Calculated properties

| Crystal | Symmetry | System | Theory | Result |
|---|---|---|---|---|
| MgZn2S3 | Cmc2_1 | - | DFT-PBEsol | lowest zone-center optical phonon frequency (negative if imaginary) 62.28 cm^-1; average lattice thermal conductivity at 300 K 13.83 W/(m K); mean phonon thermal conductivity κ_ph at 300 K, excluding phonon-isotope scattering 14.39 W/(m K) |
| Al4PAs2Sb | P-42m | - | DFT (r2SCAN) | lowest zone-center optical phonon frequency (negative if imaginary) 92.96 cm^-1; average lattice thermal conductivity at 300 K 45.52 W/(m K); lattice thermal conductivity κ_⊥ (normal to c) at 300 K 44.60 W/(m K); lattice thermal conductivity κ_L along c at 300 K 47.34 W/(m K); mean phonon thermal conductivity κ_ph at 300 K, excluding phonon-isotope scattering 46.66 W/(m K) |
| K2CdBr2Cl2 | C2/m | -0.75% (001) biaxial strain | DFT-PBEsol | lowest zone-center optical phonon frequency (negative if imaginary) 51.22 cm^-1 |
| In4Al3As2Sb5 | R3m | +1% [0001] uniaxial strain | DFT-PBEsol | lowest zone-center optical phonon frequency (negative if imaginary) 22.73 cm^-1 |
| BiSb3 | R-3m | - | DFT-PBEsol | lowest zone-center optical phonon frequency (negative if imaginary) 32.88 cm^-1 |
| LuScSe2O6F2 | Pm | - | DFT-PBEsol | lowest zone-center optical phonon frequency (negative if imaginary) 53.72 cm^-1; average high-frequency dielectric constant 3.332; orientationally averaged refractive index in the long-wavelength limit 1.825 |
| LaCu2P2 | P-3m1 | - | PET-MAD-S 1.6 (machine-learned potential) | lowest zone-center optical phonon frequency (negative if imaginary) 87.14 cm^-1 |
| MgLaPd2Ge2 | P-3m1 | - | SevenNet-l3i5 (machine-learned potential) | lowest zone-center optical phonon frequency (negative if imaginary) 69.77 cm^-1 |
| Ca2FeO3 | P-3m1 | - | hybrid DFT (HSE06) | lowest zone-center optical phonon frequency (negative if imaginary) 135.8 cm^-1 |
| WInO4 | Cmmm | +2% (001) biaxial strain | DFT (r2SCAN) | lowest zone-center optical phonon frequency (negative if imaginary) 102.2 cm^-1 |
| Ba2NiZn | R3m | - | hybrid DFT (HSE06) | lowest zone-center optical phonon frequency (negative if imaginary) 39.40 cm^-1 |
| cesium hexafluoroiodate(V) (CsIF6) | R-3 | - | r2SCAN+D3(BJ)-ATM | lowest zone-center optical phonon frequency (negative if imaginary) -75.98 cm^-1; average high-frequency dielectric constant 2.372; orientationally averaged refractive index in the long-wavelength limit 1.540; linear birefringence (e-ray index minus o-ray index) 0.022 |